With r²SCAN, we obtain for the (210) facet of B1 Mo1 Nb3 S4 (#140) an electron work function of 5.46 eV.
Calculations on Hf1 Tc2 Ti1 (#225) with r²SCAN yield a bulk modulus of 205 GPa.
Calculations on B4 Co2 V3 (#71) with r²SCAN yield a magnetization M of 0.00 μB/atom.
With r2SCAN+rVV10, we obtain for B1 In1 O4 Zn1 (#62) a V/N of 10.7 Å³/atom.
With r²SCAN, we obtain for Co5 Nb1 (#123) a bulk modulus of 223 GPa.
With r²SCAN, we obtain for Fe26 Pt3 (#166) a magnetization M of 2.51 μB/atom.
With r²SCAN, we obtain for HfNi4Cu (F-43m) a current spin polarization P (majority minus minority) of 0.00 %, a minimum directional plasma frequency of 3.94 eV, a maximum directional plasma frequency ωp,max of 3.94 eV, a bulk resistivity times mean free path, ρ0λ of 11.4 10⁻¹⁶ Ω m², a resistivity times electron mean free path along the axis where the product is smallest of 11.4 10⁻¹⁶ Ω m² and a highest ρλ among the transport axes of 11.4 10⁻¹⁶ Ω m².
Calculations on O4 Pb1 Zr1 (#65) with r²SCAN yield a bulk modulus of 176 GPa.
With r²SCAN, we obtain for MgRu (P4/nmm) a theoretical Eg of 0.00 eV.
With r²SCAN, we obtain for Li2 Mg3 Mo5 N10 (#160) a D_calc of 6.10 g/cm3, a decomposition energy (negative if stable) of 19 meV atom⁻¹, a cohesive energy per atom of 5.13 eV per atom and an electronic density of states at the Fermi level N(EF) of 0.18 per eV per atom.
With BEEF-vdW, we obtain for NdScNi (Pnma) a formation enthalpy of -0.29 eV per atom.
With r²SCAN, we obtain for LuO(OH) (P21/m) a V/N of 10.3 Å³/atom.